Computed values

Task: estimate the DFT (PBE) result for Hf4N3 (space group I4/mmm).
Answer: density of electronic states g(E) within roughly 0.2 eV on either side of the Fermi level 0.418 states/eV per atom